Simulation summary

DFT-r2SCAN run on wurtzite AlN, N vacancy complexed with a H interstitial defect, C3v-symmetric defect, net charge +2 (remark: the H fills the vacancy) finished: average distance between the defect H atom and 3 neighboring Al atoms = 2.009 angstrom, net integrated spin magnetization = 0 μ_B